Computed values

compound & space group & functional & remark & intrinsic thermopower at 600 K [μV K⁻¹] & intrinsic thermopower at 900 K [μV K⁻¹] \\
\hline
AgAsSeO₆ & P312, trigonal & r²SCAN + SOC & The undoped crystal's own electrons and holes change the coefficient by 10 μV/K or more up to 10¹⁸ per cm³ at 600 K and up to 10¹⁹ at 900 K, and the second set's often at heavier doping and lower temperature too. Those values, of which some even have their sign reversed, hang on the gap, and on giving electrons and holes the same relaxation time. r2SCAN usually makes a gap too narrow. HSE06 gives these bands a gap of 1.97 eV & -338 & -232 \\